With r2SCAN with HSE06 band edges, we obtain for Mo on Ga's site in zinc-blende GaAs (space group F-43m) (remark: a charge may not be stable; such peaks were too low in GaN) a PL peak position for radiative hole capture by the 0 charge state of 0.74 eV.

With r2SCAN with HSE06 band edges, we obtain for Al-site Pd in AlAs (aluminum arsenide) (remark: such peaks were too low in GaN) a PL peak position for radiative electron capture by the 0 charge state of 0.98 eV.

Calculations on interstitial Mo in HfO2 (space group Pca21) with r2SCAN with HSE06 band edges (remark: a lower state may be missing; such peaks were too low in GaN) yield a PL peak position for radiative hole capture by the +1 charge state of 2.42 eV.

Calculations on W on Zr's site in Pb2ZrTiO6 (space group R3m) with r2SCAN with HSE06 band edges (remark: a charge may not be stable; such peaks were too low in GaN) yield a PL peak position for radiative hole capture by the +1 charge state of 2.08 eV.

Calculations on interstitial Al in GeAsSe (space group Pnna) with r2SCAN+rVV10 with HSE06 band edges (remark: a lower state may be missing; an unsure finite-size correction; such peaks were too low in GaN) yield a PL peak position for radiative hole capture by the +2 charge state of 1.17 eV.

With r2SCAN with HSE06 band edges, we obtain for interstitial Zn in alpha-AlF3 (space group R-3c) (remark: a lower state may be missing; an unsure finite-size correction; such peaks were too low in GaN) a PL peak position for radiative hole capture by the +1 charge state of 4.38 eV.

Calculations on Si-site P in alpha-silicon nitride (on the 6c site with 4 N neighbours at a mean 1.73 Å) with r2SCAN with HSE06 band edges (remark: such peaks were too low in GaN; this method missed its lab check on levels) yield a PL peak position for radiative hole capture by the -1 charge state of 1.67 eV.

Calculations on Ru on As's site in As2Se3 (space group C2/m) (on the 4i site with 6 Se neighbours at a mean 2.68 Å) with r2SCAN+rVV10 with HSE06 band edges (remark: such peaks were too low in GaN; this method missed its lab check on levels) yield a PL peak position for radiative hole capture by the -1 charge state of 0.55 eV.

Calculations on Mo in an interstitial position in Si (silicon) with r2SCAN with HSE06 band edges (remark: a lower state may be missing; such peaks were too low in GaN) yield a PL peak position for radiative electron capture by the +1 charge state of 0.69 eV.

With r2SCAN with HSE06 band edges, we obtain for Ti-site As in rhombohedral barium titanate (space group R3m) (remark: such peaks were too low in GaN; this method missed its lab check on levels) a PL peak position for radiative hole capture by the -1 charge state of 1.38 eV.

Calculations on P in an interstitial position in rutile magnesium fluoride (space group P4_2/mnm) with r2SCAN with HSE06 band edges (remark: a lower state may be missing; an unsure finite-size correction; such peaks were too low in GaN) yield a PL peak position for radiative electron capture by the +2 charge state of 2.48 eV.

With r2SCAN with HSE06 band edges, we obtain for W in an interstitial position in YAG (YAG) (remark: a lower state may be missing; an unsure finite-size correction; such peaks were too low in GaN) a PL peak position for radiative hole capture by the +3 charge state of 2.17 eV.

Calculations on interstitial Ni in GaAl7N8 (space group Cm) (an ordered alloy) with r2SCAN with HSE06 band edges (remark: a lower state may be missing; such peaks were too low in GaN) yield a PL peak position for radiative electron capture by the +1 charge state of 1.89 eV.

Calculations on W in an interstitial position in fluorite calcium fluoride with r2SCAN with HSE06 band edges (remark: a lower state may be missing; an unsure finite-size correction; such peaks were too low in GaN) yield a PL peak position for radiative electron capture by the +3 charge state of 3.65 eV.

Calculations on Mo-site Sb in 2H-molybdenum diselenide with r2SCAN+rVV10 with HSE06 band edges (remark: such peaks were too low in GaN; this method missed its lab check on levels) yield a PL peak position for radiative electron capture by the 0 charge state of 0.85 eV.

With r2SCAN with HSE06 band edges, we obtain for Y-site Zn in monoclinic YAl3N4 (space group Cm) (an ordered alloy) (remark: such peaks were too low in GaN; this method missed its lab check on levels) a PL peak position for radiative electron capture by the 0 charge state of 1.75 eV.

Calculations on Si-site Na in 4H-silicon carbide (on the 2a site with 4 C neighbours at a mean 1.88 Å) with r2SCAN with HSE06 band edges (remark: such peaks were too low in GaN) yield a PL peak position for radiative hole capture by the -1 charge state of 1.28 eV.

With r2SCAN with HSE06 band edges, we obtain for Ru in an interstitial position in orthorhombic tantalum(V) nitride (remark: a lower state may be missing; such peaks were too low in GaN) a PL peak position for radiative hole capture by the +1 charge state of 0.52 eV.

With r2SCAN with HSE06 band edges, we obtain for Zn-site Bi in rhombohedral ZnInGaO4 (indium gallium zinc oxide) (space group R3m) (remark: such peaks were too low in GaN) a PL peak position for radiative electron capture by the +2 charge state of 1.23 eV.

With r2SCAN with HSE06 band edges, we obtain for Bi on Ta's site in B-Ta2O5 (space group C2/c) (remark: such peaks were too low in GaN) a PL peak position for radiative hole capture by the -1 charge state of 1.54 eV.

With r2SCAN+rVV10 with HSE06 band edges, we obtain for W-site Rh in tungstenite (tungsten disulfide) (space group P6_3/mmc) (remark: such peaks were too low in GaN) a PL peak position for radiative hole capture by the -1 charge state of 0.68 eV.

With r2SCAN with HSE06 band edges, we obtain for Zr-site Ta in triclinic ordered Hf0.5Zr0.5O2 (space group P-1) (an ordered alloy) (remark: such peaks were too low in GaN; this method missed its lab check on levels) a PL peak position for radiative hole capture by the 0 charge state of 3.73 eV.

With r2SCAN with HSE06 band edges, we obtain for Be-site As in wurtzite beryllium oxide (space group P6_3mc) (remark: such peaks were too low in GaN) a PL peak position for radiative hole capture by the 0 charge state of 3.69 eV.

Calculations on W-site P in 2H-tungsten diselenide (space group P6_3/mmc) with r2SCAN+rVV10 with HSE06 band edges (remark: a less sure level; such peaks were too low in GaN; this method missed its lab check on levels) yield a PL peak position for radiative electron capture by the 0 charge state of 0.93 eV.

Calculations on Ga-site Cr in GaP (gallium phosphide) with r2SCAN with HSE06 band edges (remark: such peaks were too low in GaN; this method missed its lab check on levels) yield a PL peak position for radiative hole capture by the -1 charge state of 1.07 eV.

With r2SCAN+rVV10 with HSE06 band edges, we obtain for Mo-site Mg in molybdenite (molybdenum disulfide) (space group P6_3/mmc) (remark: such peaks were too low in GaN) a PL peak position for radiative hole capture by the -2 charge state of 0.89 eV.

With r2SCAN with HSE06 band edges, we obtain for Cu-site Cr in cuprite (cuprous oxide) (remark: such peaks were too low in GaN; this method missed its lab check on levels) a PL peak position for radiative electron capture by the +1 charge state of 0.95 eV.

Calculations on W on Al's site in alpha-Al2O3 (space group R-3c) with r2SCAN with HSE06 band edges (remark: such peaks were too low in GaN) yield a PL peak position for radiative hole capture by the 0 charge state of 3.22 eV.

With r2SCAN with HSE06 band edges, we obtain for Mo in an interstitial position in monoclinic ordered Sc0.125Al0.875N (space group Cm) (an ordered alloy) (remark: a lower state may be missing; an unsure finite-size correction; such peaks were too low in GaN) a PL peak position for radiative hole capture by the +1 charge state of 2.16 eV.

With r2SCAN+rVV10 with HSE06 band edges, we obtain for Al in an interstitial position in greenockite (cadmium sulfide) (remark: a lower state may be missing; the guest may have taken a host atom's site; an unsure finite-size correction; a charge may not be stable; such peaks were too low in GaN) a PL peak position for radiative hole capture by the +2 charge state of 0.97 eV.

Calculations on Y-site C in cubic yttrium oxide (space group Ia-3) (on the 24d site with 6 O neighbours at a mean 2.28 Å) with r2SCAN with HSE06 band edges (remark: a charge may not be stable; such peaks were too low in GaN; this method missed its lab check on levels) yield a PL peak position for radiative hole capture by the -2 charge state of 3.68 eV.

Calculations on Si in an interstitial position in cubic ordered In0.75Al0.25As (space group P-43m) (an ordered alloy) with r2SCAN+rVV10 with HSE06 band edges (remark: a lower state may be missing; the guest may have taken a host atom's site; an unsure finite-size correction; such peaks were too low in GaN) yield a PL peak position for radiative electron capture by the +4 charge state of 0.55 eV.